DFT results

A Ga atom (bonded to 4 O; 2.83 Å from the defect) at interstitial H (charge -1; as H on metal; nearest metals In at 1.8 Å, Ga at 1.9 Å, Ga at 2.5 Å, Ga at 2.8 Å and In at 3.8 Å) in amorphous InGaZnO4 (cooled at 3 K/ps) was studied in HSE06 on r²SCAN geometries (remark: such values missed their lab check; a learned potential made the glass; usually not the lowest form at this charge; includes a lasting rearrangement of the glass), where its ⁷¹Ga quadrupolar coupling constant C_Q equals 16.3 MHz.